r²SCAN predicts that the (110) facet of fcc Pb has a surface energy of 0.3 J/m2. In the lab, Pb (fcc, Fm-3m) shows a mean surface energy of 0.56 J/m².

PBEsol predicts that HfO2: monoclinic HfO2 with 3 C and 1 Ti added, and 1 Hf and 1 O removed, in charge state +2, structure ac08c7 has an energy from the start of -1.00 eV.

PBEsol line-up and work functions (HSE06 valence edge cancels) gives Pt on 2-plane AlP on GaP(110) a pinning slope S of 0.12.

r²SCAN+U, at the ground state's structure gives orthorhombic CsBaI3 [Cmcm, No. 63] an estimated depth of Eu²⁺'s 5d level below the conduction band of 0.79 eV.

a hydrogen-like model (on r²SCAN's band mass) gives a strontium substitutional on lanthanum (Sr_La) in trigonal LaTh3N5 [P3m1, No. 156] (remark: a hydrogen-like estimate) a defect's acceptor level, above the valence-band top of 0.01 eV and a defect's deepest level, from the nearer band edge of 0.01 eV.

r²SCAN predicts that Ge incorporated in Si(001) under Te exposure with Δμ(Te) = −0.51 eV has a surface energy of 0.615 J/m², a distance to a phase boundary of 0.77 eV and a segregation energy of -0.00522 eV.

PBE predicts that the Rh contact on GaP(110) with 3 monolayers of Si in between has an electron barrier of 1.62 eV, a log10 of the density of mid-gap states of 13.27 per eV and cm² and a work of separation of 2.56 J/m².

r²SCAN gives LiDySe2 [R-3m] (remark: 4f moments left out) a net moment of 0.0 μB/atom.

r²SCAN gives cubic Cd2B3O6 [I-43m, No. 217] a density of 5.36 g/cm³, an energy above competing phases of -6 meV/atom and a cohesive energy of 5.59 eV/atom.

HSE gives tetragonal CaTiN2 [P4/nmm, No. 129] a theoretical band gap of 1.9 eV.

r²SCAN+rVV10 predicts that orthorhombic ScNbSb [Cmcm, No. 63] has a volume of 22 Å³/atom.

r²SCAN+D4 predicts that orthorhombic ScSBr [Pmmn, No. 59] has a net moment of 0.0 μB/atom.